First-principles data

mullite-type BiMn2O5 / r²SCAN+U / mean on site force constant (Bi) 165 N/m / mean on site force constant (Mn) 377 N/m / mean on site force constant (O) 194 N/m